Simulation summary

## gaseous SnH2(NMe2)2, name: bis(dimethylamido)dihydridotin
ωB97M-V//ωB97X-D3(BJ) results
remark: the ion is at best metastable
Sn 5p character of the excess-electron orbital in the relaxed anion: 39 %
H 1s character of the excess-electron orbital in the relaxed anion: 19 %
N 2p character of the excess-electron orbital in the relaxed anion: 19 %
Sn 5s character of the excess-electron orbital in the relaxed anion: 15 %
excess-electron orbital weight outside the occupied free-atom shells (relaxed anion): 5 %
√⟨r²⟩ of the excess-electron orbital at the anion's equilibrium structure: 2.3 Å

## gaseous Sn(OtBu)2, name: bis(tert-butoxo)tin
ωB97M-V//ωB97X-D3(BJ) results
Sn 5p character of the excess-electron orbital in the relaxed anion: 88 %
O 2p character of the excess-electron orbital in the relaxed anion: 7 %
√⟨r²⟩ of the excess-electron orbital at the anion's equilibrium structure: 2.2 Å